Calculated properties

We ran GGA-PBEsol on a neutral missing Ca atom in orthorhombic Sr2CaIr (#62) (32-atom cell, μi = μi(pure element)) and found that its formation energy is 2.04 eV.

We ran HSE06 on Pb incorporated on the In sublattice (site 2 of 3) in monoclinic BiIn3Se6 (#11) (site fraction 1/12) (remark: doubtful: a missing or small moment may come from starting with too little spin, or none) and found that its theoretical widest gap near the Fermi level is 0.874 eV, its theoretical gap between filled and empty levels is 0.000 eV, its net spin moment of the cell is 0.000 μB and its largest spin moment on one atom is 0.000 μB.

We ran TM on rhombohedral FeIr2Pd (#166) and found that its density of states within about 0.2 eV of the Fermi level is 1.004 states/eV per atom, its mean Fermi velocity is 4.412 10⁵ m/s, its spin polarisation near the Fermi level is 14.75 % and its largest spin moment on one atom is 2.389 μB.

When monoclinic Fr3YLu2S6 (#12) is calculated with r²SCAN, the bulk modulus is 46 GPa.